Simulation summary

rhombohedral sodium hexachlorozirconate(IV) [R-3], 2D sheet, 1L nanosheet; r²SCAN+D3(BJ)-ATM; E_f: -2.13 eV per atom
tetragonal Ca5PdAg4 [P4/mmm]; PBEsol; E_f: -0.36 eV per atom
hexagonal La6AlTe2 [P-62m]; MS-PBEl (remark: doubtful: it includes the strain energy of another functional's geometry); E_f: -0.80 eV per atom
rhombohedral MgZn3Se3Te [R3m]; PET-MAD-S 1.6 (machine-learned potential); E_f: -0.92 eV per atom
hexagonal Hf3Zr3GaSb2 [P-62m]; GAM (remark: doubtful: it includes the strain energy of another functional's geometry); E_f: -0.54 eV per atom
orthorhombic Ni8Zn3Hg3Ge2 [Amm2]; r2SCAN; E_f: 0.03 eV per atom
tetragonal Ta2Ru [I4/mmm]; PET-MAD-S 1.6 (machine-learned potential); E_f: -0.32 eV per atom
rhombohedral VSn2S6 [R-3]; optB86b-vdW (remark: doubtful: it includes the strain energy of another functional's geometry); E_f: -0.64 eV per atom
tetragonal MgZr2Au3 [P4/mmm]; SevenNet-0 (machine-learned potential); E_f: -0.54 eV per atom
orthorhombic Pt5PdGe2Si [Amm2]; r²SCAN-L (remark: doubtful: it includes the strain energy of another functional's geometry); E_f: -0.43 eV per atom
monoclinic Mg2Cd2TeSe3 [C2]; PBEsol; E_f: -0.81 eV per atom
Zr2Rh2Au [P4/mbm]; optB86b-vdW (remark: doubtful: it includes the strain energy of another functional's geometry); E_f: -0.72 eV per atom
orthorhombic CaY2Au2CuIn3 [Amm2]; SOGGA (remark: doubtful: it includes the strain energy of another functional's geometry); E_f: -0.65 eV per atom
LaPu2B6C3 [R-3m]; LDA (remark: not the ground state; doubtful: it includes the strain energy of another functional's geometry); E_f: -0.44 eV per atom
TiNi3Si4 [Pmc21]; TM (remark: doubtful: it includes the strain energy of another functional's geometry); E_f: -0.56 eV per atom
tetragonal YNi2Cu4 [I4/mmm]; MACE-MPA-0 (machine-learned potential); E_f: -0.17 eV per atom
vacancy-ordered double perovskite rubidium hexachlorotitanate(IV) [Fm-3m]; PBEsol; E_f: -1.90 eV per atom [measured: formation enthalpy = -1767 kJ/mol]
monoclinic Lu2Sc2InN5 [C2]; PBEsol; E_f: -1.56 eV per atom
Sr3LiPd3 [Cmcm]; optB88-vdW (remark: doubtful: it includes the strain energy of another functional's geometry); E_f: -0.57 eV per atom
monoclinic Al2TaNbO8 [Cm]; PBEsol; E_f: -2.99 eV per atom
monoclinic LaN2 [C2/c]; r²SCAN+SOC (remark: doubtful: it includes the strain energy of another functional's geometry); E_f: -1.05 eV per atom
hexagonal Ca2Cu2PAs [P-6m2]; optB86b-vdW (remark: doubtful: it includes the strain energy of another functional's geometry); E_f: -0.88 eV per atom
rhombohedral Co7Cu [R-3m]; PBEsol; E_f: 0.04 eV per atom
monoclinic Zr2CoGe2 [C2/m]; r2SCAN; E_f: -0.75 eV per atom
rhombohedral In7Te10 [R32]; TM (remark: doubtful: it includes the strain energy of another functional's geometry); E_f: -0.29 eV per atom
orthorhombic Mg2CrFeAl2O8 [Imm2]; PBEsol (remark: not the ground state); E_f: -2.37 eV per atom
monoclinic Pt2Cu5 [C2/c]; PBEsol; E_f: -0.09 eV per atom
tetragonal Li2CuTaTe4 [P-42m]; r2SCAN; E_f: -0.65 eV per atom
monoclinic Bi3InSe6 [P2_1/m]; r²SCAN+D4 (remark: doubtful: it includes the strain energy of another functional's geometry); E_f: -0.42 eV per atom
tetragonal Mg2Y2Ag3Au [I4mm]; r2SCAN; E_f: -0.39 eV per atom
V3Se4 [C2/m]; r2SCAN (remark: not the ground state; doubtful: it relaxed to a cell whose proportions differ from the given one's by over 8%); E_f: -1.03 eV per atom
monoclinic ZrTi2Sn2Se10 [C2/m]; LDA (remark: doubtful: it includes the strain energy of another functional's geometry); E_f: -0.82 eV per atom